DFT results

NaNb3O8 in Ibam was studied in LAK (remark: doubtful: it includes the strain energy of another functional's geometry), where its ΔH_f equals -2.78 eV atom⁻¹.
Within vdW-DF3-opt2, the (11-20) surface of Cd5S2Se3 in R3m (8.5 Å film) is found to have a calculated band gap E_g of 1.32 eV.
Within DFT (LDA), the (100) surface of Ag4ZnIn2 in C2/m (11.9 Å film) (remark: doubtful: it includes the strain energy of another functional's geometry) is found to have a surface energy σ of 0.90 J m-2.
Within DFT-PBEsol, a neutral N vacancy (V_N) (site 2 of 4) in ordered Sc0.625In0.375N in Fmm2 (32-atom cell) is found to have a calculated largest gap near E_F of 1.052 eV and a calculated energy gap between occupied and unoccupied states of 0.000 eV.
Co2 Pt6 Rh1 Sc3 in C2/m was studied in hybrid DFT (HSE06) (remark: doubtful), where its mixing enthalpy with respect to P4/mmm ScRhPt2 and P4/mmm ScCoPt2 equals -30.32 meV/atom.
A neutral Mg antisite on the Sn site (Mg_Sn) in Mg1 O6 Si2 Sn1 in C2/c (60-atom cell) was studied in hybrid DFT (HSE06), where its average displacement of first-nearest-neighbor atoms away from the defect site equals -0.115 Å and its largest displacement of a host atom equals 0.367 Å.
Within rev-vdW-DF2, a neutral Sn vacancy (V_Sn) (site 1 of 3) in La1 Sn6 Ta6 in P6/mmm (26-atom cell, from the pure elements) (remark: doubtful: it includes the strain energy of another functional's geometry) is found to have an E_form of 3.60 eV.
Within MS-PBEl, Hf2 Rh3 Zr3 in Immm is found to have a calculated band gap E_g of 0.00 eV.
Within PET-MAD-S 1.6+D3(BJ) (machine-learned potential), Pt2 S2 Se4 Zr1 in Cm is found to have an atomic volume of 21.6 Å3/atom.
Within DFT (r2SCAN), Cu1 Lu2 O6 Sc1 in P-1 (remark: doubtful) is found to have a hole effective mass (harmonic mean over directions) of 1.274 mₑ.
Within r2SCAN+D3(BJ), a neutral Pt vacancy (V_Pt) (site 2 of 3) in Pd1 Pt5 Te12 in C2/m (36-atom cell) is found to have an electronic DOS in a window of about ±0.4 eV centered on the Fermi energy of 0.371 states/eV per atom.
Sr incorporated on the La sublattice (Sr_La) in Ag1 In5 La1 in P4/mmm (1 in 4) was studied in OFR2, where its electronic DOS in a window of about ±0.4 eV centered on the Fermi energy equals 0.454 states/eV per atom.
ordered BaCd0.5Zn0.5OS in P3m1 was studied in hybrid DFT (HSE06), where its calculated largest gap near E_F equals 3.197 eV and its calculated energy gap between occupied and unoccupied states equals 3.197 eV.
C incorporated on the As sublattice (C_As) (site 6 of 6) in ordered GaP0.25As0.75 in Cm (1 in 12) was studied in DFT (r2SCAN), where its substitution energy E_sub equals 2.74 eV.
The (111) face of Mg6 N1 Si2 in Fm-3m (19.5 Å film) was studied in r2SCAN+rVV10 (remark: doubtful: it includes the strain energy of another functional's geometry), where its surface energy σ equals 0.90 J m-2.
The (110) face of strontium pyroniobate (Sr2Nb2O7) in C2/m (5.6 Å film) was studied in DFT-PBEsol, where its IP equals 6.49 eV.
Within WC, the (100) surface of Pb4CdS3Se2 in I4mm (6.3 Å film) is found to have a calculated band gap E_g of 0.00 eV.
The (010) face of Co1 Fe2 Mn2 in Fmmm (7.9 Å film) was studied in DFT (r2SCAN), where its calculated band gap E_g equals 0.00 eV.
Within DFT-PBEsol, Hg substituting for Ag in a sheet of AgAuCl4 (1 in 6) is found to have a vacuum work function of 5.75 eV.
Within SevenNet-l3i5 (machine-learned potential), a neutral Ni vacancy (V_Ni) in Ni1 Pd9 Ta2 in P4/mmm (48-atom cell, from the pure elements) is found to have an E_form of 0.26 eV.
Cd1 O1 Zn1 Zr4 in P-1 was studied in SevenNet-0 (machine-learned potential) (remark: doubtful: it relaxed to a cell whose proportions differ from the given one's by over 8%), where its polycrystalline transverse sound velocity equals 2.231 km s⁻¹ and its elastic Debye temperature θ_D equals 277.7 K.
Within DFT (r2SCAN), La substituting for Ba in Ba2Ir3O9 in I23 (1 in 4) is found to have a lattice constant a of 9.393 Å, an average of the 9 shortest interatomic distances from the doping site of 2.689 Å and a lattice volume change on a per-atom basis of -1.869 %.
Experiment gives CdSiP2 (I-42d) a refractive index of 3.379 (at 632.8 nm, along c, 300 K). Within DFT-PBEsol, CdSiP2 in I-42d (remark: doubtful) is found to have a direction-averaged optical dielectric constant of 11.08 and a mean long-wavelength refractive index of 3.328.
Within hybrid DFT (HSE06), Ba2RhAgN in P4/mmm is found to have a c33 of 245.9 GPa, a c44 of 19.06 GPa, a Poisson's ratio ν_H in the Hill approximation of 0.287, a polycrystalline P-wave velocity of 3.850 km s⁻¹, a polycrystalline transverse sound velocity of 2.104 km s⁻¹ and an elastic Debye temperature θ_D of 237.8 K.
Within DFT-PBEsol, W2Pt6CuAg3 in I4mm is found to have a R(589 nm) of 59.28 %, a refractive index at 589 nm of 3.175, an Im(ñ) at 589 nm of 3.710, a refractive index at 193 nm of 1.463 and an Im(ñ) at 193 nm of 1.848.
A neutral In antisite on the Ga site (In_Ga) in ordered In0.5Ga0.25Al0.25As in P3m1 (32-atom cell) was studied in DFT (LDA), where its calculated energy gap between occupied and unoccupied states equals 0.000 eV.
ordered Mg0.25Cd0.25Hg0.25Zn0.25S in I-4 was studied in hybrid DFT (HSE06), where its calculated band gap E_g equals 2.36 eV.
Within DFT (r2SCAN), the neutral Sc self-interstitial (Sc_i) in Ag8 Sc1 in I4/mmm (27-atom cell) is found to have a largest displacement of a host atom of 2.883 Å.
A neutral O vacancy (V_O) in Ba1 Mn1 O6 Pt1 in P312 (27-atom cell) was studied in TASK, where its M_tot per cell equals 4.996 Bohr magnetons and its highest spin magnetic moment among all atomic sites equals 2.920 Bohr magnetons.
Within DFT (r2SCAN), a neutral W-on-Ta antisite (next to 1 Nb, 3 Ta and 4 W) in Ta3Nb2W5 in P2/m (40-atom cell, from the pure elements) is found to have an E_form of -0.17 eV.
Cs1 La1 S1 Te1 in R3m was studied in hybrid DFT (HSE06), where its calculated band gap E_g equals 2.33 eV.
Al substituting for Zn (site 1 of 3) in Mg2Zn5O7 in C2/m (1 in 15) was studied in DFT (r2SCAN) (remark: doubtful), where its substitution energy E_sub equals -1.65 eV.